Calculated properties

Formula	Symmetry	System	Theory	Remark	Result
D019 Mg<sub>3</sub>Sn	-	-	GGA-PBE	doubtful: it includes the strain energy of another functional's geometry	E<sub>form</sub> -0.11 eV/atom
ordered Ta<sub>0.375</sub>Nb<sub>0.625</sub>N	P3m1, #156	+1.5% axial strain along [0001] at fixed cross-section	GGA-PBEsol	-	computed band gap 0.00 eV
TaRu<sub>11</sub>	R32, #155	-	GFN1-xTB (tight binding)	-	shear modulus (VRH average) 150.8 GPa; isotropic Young's modulus in the Voigt–Reuss–Hill (VRH) scheme 371.1 GPa; c<sub>11</sub> 427.3 GPa; c<sub>12</sub> 134.0 GPa; c<sub>13</sub> 117.2 GPa; c<sub>33</sub> 472.2 GPa
CsCuO	I4/mmm, #139	-	r2SCAN meta-GGA	doubtful	direction-averaged hole mass m<sub>h</sub> (harmonic mean) 3.726 mₑ
Zr3Ta3C4	P3m1	-	optB88-vdW	doubtful: it includes the strain energy of another functional's geometry	E<sub>form</sub> -0.60 eV/atom
ordered MoSe<sub>1.5</sub>Te<sub>0.5</sub>	P3m1, #156	ε<sub>biax</sub> = +1% in the (0001) plane	PBE+D3(BJ)	-	lattice parameter a 3.365 Å; length of lattice vector c 12.91 Å; crystallographic density D<sub>x</sub> 7.300 g cm⁻³; mean nearest-neighbour (NN) spacing 2.569 Å; shortest Se–neighbor distance in the first coordination shell 2.535 Å; d<sub>max</sub> from Se to its first coordination shell 2.547 Å
AlIn3O6	R3	-2% biaxial strain in the (10-10) plane	GGA-PBE	-	V/N 11.7 Å³ per atom
Mg<sub>2</sub>ZnO<sub>3</sub>	I4/mmm, #139	+0.8% uniaxial deformation along [100]	SevenNet-0 (machine-learned potential)	-	energy difference ΔE with respect to the unstrained lattice 0.406 meV atom⁻¹; axial stress under uniaxial loading (tensile positive) 1.689 GPa